Computed values

We ran DFT-PBE on Fe₃Co₂ in C2/m (-1% biaxial strain in the (010) plane) and found that its lattice constant a is 8.895 angstrom, its length of lattice vector b is 2.865 angstrom, its cell parameter along the c axis is 6.282 angstrom, its ρ_calc is 8.326 g/cm³, its average nearest-neighbor distance is 2.445 angstrom and its shortest Co–neighbor distance in the first coordination shell is 2.444 angstrom.

We ran DFT-PBE on Na₃CaYSe₄ in P-43m and found that its lattice constant a is 6.559 angstrom, its ρ_calc is 3.023 g/cm³ and its average nearest-neighbor distance is 2.826 angstrom.

When GeSi₃O₈ in C2 (-2.4% uniaxial strain along [010]) is calculated with DFT-PBEsol, the lattice constant a is 7.131 angstrom, the length of lattice vector b is 6.940 angstrom, the cell parameter along the c axis is 7.000 angstrom, the ρ_calc is 2.731 g/cm³, the average nearest-neighbor distance is 1.634 angstrom and the shortest O–neighbor distance in the first coordination shell is 1.620 angstrom.

We ran r²SCAN+D3(BJ) on TiSn3Se8 in C2/m (+2% biaxial strain in the (100) plane) and found that its lattice constant a is 24.78 angstrom, its length of lattice vector b is 3.838 angstrom, its cell parameter along the c axis is 6.719 angstrom, its ρ_calc is 5.581 g/cm³, its average nearest-neighbor distance is 2.672 angstrom and its shortest Sn–neighbor distance in the first coordination shell is 2.716 angstrom.

When WBiI in P-6m2 is calculated with rev-vdW-DF2, the lattice constant a is 3.394 angstrom, the cell parameter along the c axis is 15.32 angstrom, the ρ_calc is 11.29 g/cm³ and the average nearest-neighbor distance is 2.866 angstrom.

When WSnS₄ in Imma (-0.5% uniaxial strain along [010]) is calculated with DFT-r2SCAN, the lattice constant a is 6.775 angstrom, the length of lattice vector b is 7.570 angstrom, the cell parameter along the c axis is 10.68 angstrom, the ρ_calc is 5.223 g/cm³, the average nearest-neighbor distance is 2.436 angstrom and the shortest Sn–neighbor distance in the first coordination shell is 2.622 angstrom.

We ran PBE+D3(BJ) on AsSbSTe₂ in R3m (at 2 GPa) and found that its lattice constant a is 3.977 angstrom, its cell parameter along the c axis is 27.80 angstrom, its ρ_calc is 6.331 g/cm³, its average nearest-neighbor distance is 2.806 angstrom, its shortest Sb–neighbor distance in the first coordination shell is 2.820 angstrom and its longest Sb–neighbour distance in the first coordination sphere is 2.939 angstrom.

We ran DFT-PBE on V₂Pd₂AgSb₄ in I4/mmm and found that its lattice constant a is 4.286 angstrom and its cell parameter along the c axis is 42.38 angstrom.

When SrHgPBr in Pmm2 is calculated with PBE+D3(BJ), the lattice constant a is 4.533 angstrom, the length of lattice vector b is 5.917 angstrom, the cell parameter along the c axis is 4.359 angstrom, the ρ_calc is 5.667 g/cm³, the average nearest-neighbor distance is 2.763 angstrom and the shortest Br–neighbor distance in the first coordination shell is 3.102 angstrom.

We ran DFT-PBE on Tm₂Cr₄Ru₁₃ in R3m and found that its lattice constant a is 8.806 angstrom and its cell parameter along the c axis is 12.80 angstrom.

When WMoSe₃Te in P3m1 is calculated with rev-vdW-DF2, the lattice constant a is 3.358 angstrom, the cell parameter along the c axis is 13.33 angstrom, the ρ_calc is 8.215 g/cm³ and the average nearest-neighbor distance is 2.578 angstrom.

We ran DFT-PBE on Sr2ZrRuO6 in I4/m (-2% uniaxial strain along [001]) and found that its lattice constant a is 5.736 angstrom, its cell parameter along the c axis is 8.003 angstrom, its ρ_calc is 5.846 g/cm³, its average nearest-neighbor distance is 2.124 angstrom, its shortest Sr–neighbor distance in the first coordination shell is 2.650 angstrom and its longest Sr–neighbour distance in the first coordination sphere is 3.063 angstrom.

When an isolated sheet of titanium(IV) telluride is calculated with DFT (LDA), the lattice constant a is 3.626 angstrom, the average nearest-neighbor distance is 2.720 angstrom and the vertical height h between the lowest and highest atoms is 3.474 angstrom.

We ran DFT-r2SCAN on La3YO6 in Pm (-0.5% biaxial strain in the (001) plane) and found that its lattice constant a is 6.016 angstrom, its length of lattice vector b is 3.859 angstrom, its cell parameter along the c axis is 6.734 angstrom, its ρ_calc is 6.392 g/cm³, its average nearest-neighbor distance is 2.348 angstrom and its shortest Y–neighbor distance in the first coordination shell is 2.241 angstrom.

When vanadium(III) nitride in P6₃/mmc is calculated with DFT-PBEsol, the lattice constant a is 2.743 angstrom, the cell parameter along the c axis is 5.104 angstrom, the ρ_calc is 6.485 g/cm³, the average nearest-neighbor distance is 2.034 angstrom, the shortest V–neighbor distance in the first coordination shell is 2.034 angstrom and the longest V–neighbour distance in the first coordination sphere is 2.034 angstrom. Experiment gives VN (Fm-3m) a density of 6 g/cm³.

When CdHgSTe in R3m (at 1.5 GPa) is calculated with DFT-PBEsol, the lattice constant a is 4.322 angstrom, the cell parameter along the c axis is 21.28 angstrom, the ρ_calc is 6.841 g/cm³, the average nearest-neighbor distance is 2.575 angstrom, the shortest Hg–neighbor distance in the first coordination shell is 2.592 angstrom and the longest Hg–neighbour distance in the first coordination sphere is 2.783 angstrom.

We ran DFT-PBEsol on SiGe₇ in P3m1 (-3% uniaxial strain along [0001]) and found that its lattice constant a is 4.015 angstrom, its cell parameter along the c axis is 12.69 angstrom, its ρ_calc is 5.030 g/cm³, its average nearest-neighbor distance is 2.413 angstrom, its shortest Si–neighbor distance in the first coordination shell is 2.365 angstrom and its longest Si–neighbour distance in the first coordination sphere is 2.424 angstrom.

When RhCo₃ in P-6m2 is calculated with DFT-PBEsol, the lattice constant a is 2.550 angstrom, the cell parameter along the c axis is 8.029 angstrom, the ρ_calc is 10.27 g/cm³, the average nearest-neighbor distance is 2.455 angstrom, the shortest Co–neighbor distance in the first coordination shell is 2.423 angstrom and the longest Co–neighbour distance in the first coordination sphere is 2.557 angstrom.

When Mg₂FeIr₅B₂ in P4/mbm is calculated with DFT-PBE, the lattice constant a is 9.418 angstrom and the cell parameter along the c axis is 2.943 angstrom.

When Ti₃W₂VN₆ in Amm2 (at 4 GPa) is calculated with DFT-PBE, the lattice constant a is 5.330 angstrom, the length of lattice vector b is 2.872 angstrom, the cell parameter along the c axis is 14.91 angstrom, the ρ_calc is 9.401 g/cm³, the average nearest-neighbor distance is 2.107 angstrom and the shortest N–neighbor distance in the first coordination shell is 2.087 angstrom.

When ZrS2 in P21/c is calculated with PBE+D3(BJ), the lattice constant a is 6.012 angstrom, the length of lattice vector b is 6.401 angstrom, the cell parameter along the c axis is 6.221 angstrom, the ρ_calc is 4.360 g/cm³, the average nearest-neighbor distance is 2.538 angstrom and the angle β between the conventional lattice vectors a and c is 98.71 °. Experimentally, ZrS2 (hexagonal, P-3m1) has a density of 3.82 g/cm³ (298 K).

When W₃MoSi₈ in P2/m (+2.4% uniaxial strain along [001]) is calculated with DFT-PBEsol, the lattice constant a is 4.500 angstrom, the length of lattice vector b is 4.515 angstrom, the cell parameter along the c axis is 8.024 angstrom, the ρ_calc is 8.884 g/cm³, the average nearest-neighbor distance is 2.592 angstrom and the shortest W–neighbor distance in the first coordination shell is 2.602 angstrom.

We ran DFT-PBEsol on Hf₃WO₈ in Pmmm and found that its lattice constant a is 3.538 angstrom, its length of lattice vector b is 4.960 angstrom, its cell parameter along the c axis is 7.088 angstrom, its ρ_calc is 11.31 g/cm³ and its average nearest-neighbor distance is 2.149 angstrom.

When GaHg in P213 is calculated with DFT-PBE, the lattice constant a is 5.709 angstrom, the ρ_calc is 9.651 g/cm³, the average nearest-neighbor distance is 2.975 angstrom, the shortest Ga–neighbor distance in the first coordination shell is 2.975 angstrom and the longest Ga–neighbour distance in the first coordination sphere is 3.531 angstrom.